DFT results

- SnZnS2 [P-3m1]: PET-MAD-S 1.6 (machine-learned potential) lowest optical phonon frequency at Γ (imaginary shown as negative) -107.1 1/cm